Mg6ZnGa in C2/m, neutral Mg-on-Zn antisite, 32-atom cell by vdW-DF-cx → density of states within about 0.4 eV of the Fermi level 0.392 states/eV per atom
B2 RuAl in Pm-3m, Bi substituting for Al, 1 in 16 by DFT-LDA → density of states within about 0.4 eV of the Fermi level 0.728 states/eV per atom
GaIn8 in I4/mmm by MS-PBEl (remark: doubtful) → density of states within about 0.4 eV of the Fermi level 0.392 states/eV per atom
Ga7Ni3 in Im-3m, neutral Ni interstitial, 40-atom cell by HSE → density of states within about 0.4 eV of the Fermi level 0.207 states/eV per atom
Nb2HfSr3O9 in P4/mmm, neutral missing Sr atom (site 1 of 2), 30-atom cell by GGA-PBEsol → density of states within about 0.4 eV of the Fermi level 0.177 states/eV per atom
ZnAu2Sc in Fm-3m by r²SCAN → density of states within about 0.4 eV of the Fermi level 0.464 states/eV per atom
TiMnAgS4 in Imma by DFT-LDA → density of states within about 0.4 eV of the Fermi level 0.548 states/eV per atom, largest spin moment on one atom 2.794 μB
SrFeRhAs2 in I-4m2 by vdW-DF3-opt2 → density of states within about 0.4 eV of the Fermi level 0.564 states/eV per atom
C15 TaV2 in Fd-3m, Ag substituting for V, 1 in 16 by r2SCAN+SOC → density of states within about 0.4 eV of the Fermi level 0.799 states/eV per atom
TiHfSi2 in C2 by GGA-PBEsol → density of states within about 0.4 eV of the Fermi level 0.385 states/eV per atom, shear modulus (Hill average) 97.17 GPa, Young's modulus (Hill average) 241.6 GPa, energy of mixing from TiSi and HfSi in the Cmcm structure 25.75 meV/atom, Poisson's ratio (Hill average) 0.243, longitudinal speed of sound in a polycrystal 6.181 km/s
NiCuMg2Ge2 in Ibam by r²SCAN → density of states within about 0.4 eV of the Fermi level 0.432 states/eV per atom
Ti3Se2 in I4/mmm, Te-for-Se substitution, 1 in 10 by DFT-LDA → density of states within about 0.4 eV of the Fermi level 0.697 states/eV per atom